First-principles data

- Ga2RbKTe4 (#97): PBEsol polycrystalline longitudinal sound velocity 2.671 km/s, polycrystalline shear wave velocity 1.538 km/s, Debye temperature Θ_D from the average sound velocity 160.1 K
- GaCuRhIr (#216): PET-OMAD-S (machine-learned potential) polycrystalline longitudinal sound velocity 4.965 km/s, polycrystalline shear wave velocity 2.534 km/s, Debye temperature Θ_D from the average sound velocity 359.5 K
- AlCo3Mn2 (#65): PBEsol polycrystalline longitudinal sound velocity 6.969 km/s, polycrystalline shear wave velocity 3.898 km/s, Debye temperature Θ_D from the average sound velocity 578.9 K
- YSm2Mg (#99): PBEsol polycrystalline longitudinal sound velocity 2.886 km/s, polycrystalline shear wave velocity 1.617 km/s, Debye temperature Θ_D from the average sound velocity 171.2 K
- Fe4PtNi (Cmmm): r2SCAN polycrystalline longitudinal sound velocity 4.573 km/s, polycrystalline shear wave velocity 1.600 km/s, Debye temperature Θ_D from the average sound velocity 233.7 K
- CaSr3BaTe5 (#8): r2SCAN polycrystalline longitudinal sound velocity 3.664 km/s, polycrystalline shear wave velocity 2.142 km/s, Debye temperature Θ_D from the average sound velocity 210.6 K
- TlLa7 (#225): SevenNet-0 (machine-learned potential) polycrystalline longitudinal sound velocity 2.132 km/s, polycrystalline shear wave velocity 0.681 km/s, Debye temperature Θ_D from the average sound velocity 70.68 K
- InGa3SbAs3 (Pm): SevenNet-0 (machine-learned potential) polycrystalline longitudinal sound velocity 3.780 km/s, polycrystalline shear wave velocity 1.970 km/s, Debye temperature Θ_D from the average sound velocity 219.7 K
- PtPd3Ba4Te4 (#5): r2SCAN polycrystalline longitudinal sound velocity 3.504 km/s, polycrystalline shear wave velocity 1.822 km/s, Debye temperature Θ_D from the average sound velocity 196.5 K
- PtCr5 (#65): r2SCAN (remark: doubtful) polycrystalline longitudinal sound velocity 5.202 km/s, polycrystalline shear wave velocity 3.106 km/s, Debye temperature Θ_D from the average sound velocity 426.1 K
- B2 IrSc: PBEsol polycrystalline longitudinal sound velocity 4.706 km/s, polycrystalline shear wave velocity 2.289 km/s, Debye temperature Θ_D from the average sound velocity 302.4 K
- TiK2TeO6 (#225): SevenNet-0 (machine-learned potential) polycrystalline longitudinal sound velocity 7.739 km/s, polycrystalline shear wave velocity 4.664 km/s, Debye temperature Θ_D from the average sound velocity 662.8 K
- TaZrBa2O6 (#225): PET-OMAD-S (machine-learned potential) polycrystalline longitudinal sound velocity 6.235 km/s, polycrystalline shear wave velocity 3.479 km/s, Debye temperature Θ_D from the average sound velocity 477.6 K
- Mg3BeSe4 (P-43m): r2SCAN polycrystalline longitudinal sound velocity 5.019 km/s, polycrystalline shear wave velocity 2.589 km/s, Debye temperature Θ_D from the average sound velocity 300.3 K
- SnCdCs2Br6 (#225): PET-OMat-S (machine-learned potential) polycrystalline longitudinal sound velocity 2.803 km/s, polycrystalline shear wave velocity 1.420 km/s, Debye temperature Θ_D from the average sound velocity 140.6 K
- SnInCu (#216): PET-OMAD-S (machine-learned potential) polycrystalline longitudinal sound velocity 3.386 km/s, polycrystalline shear wave velocity 1.539 km/s, Debye temperature Θ_D from the average sound velocity 187.3 K
- GaAl2As3 (Cmc21): PBEsol polycrystalline longitudinal sound velocity 5.407 km/s, polycrystalline shear wave velocity 3.053 km/s, Debye temperature Θ_D from the average sound velocity 356.7 K
- GaAlIn2As2PSb (Pm): PET-OMat-S (machine-learned potential) polycrystalline longitudinal sound velocity 4.375 km/s, polycrystalline shear wave velocity 2.466 km/s, Debye temperature Θ_D from the average sound velocity 270.9 K
- Ru4ZrGe3 (Im-3m): HSEsol polycrystalline longitudinal sound velocity 6.151 km/s, polycrystalline shear wave velocity 3.199 km/s, Debye temperature Θ_D from the average sound velocity 443.6 K
- CuAgSb (#216): PET-OMAD-S (machine-learned potential) polycrystalline longitudinal sound velocity 3.635 km/s, polycrystalline shear wave velocity 1.546 km/s, Debye temperature Θ_D from the average sound velocity 195.4 K
- Au4PdSc (#12): PBEsol polycrystalline longitudinal sound velocity 3.812 km/s, polycrystalline shear wave velocity 1.724 km/s, Debye temperature Θ_D from the average sound velocity 226.1 K
- Ca2AgAuCu2Si4 (C222): HSE06 polycrystalline longitudinal sound velocity 5.146 km/s, polycrystalline shear wave velocity 2.857 km/s, Debye temperature Θ_D from the average sound velocity 363.3 K
- InCdBiBr4Cl2 (C2): PBEsol polycrystalline longitudinal sound velocity 2.293 km/s, polycrystalline shear wave velocity 1.081 km/s, Debye temperature Θ_D from the average sound velocity 112.4 K
- Al2GaZnLa (#44): PBEsol polycrystalline longitudinal sound velocity 4.896 km/s, polycrystalline shear wave velocity 2.749 km/s, Debye temperature Θ_D from the average sound velocity 337.1 K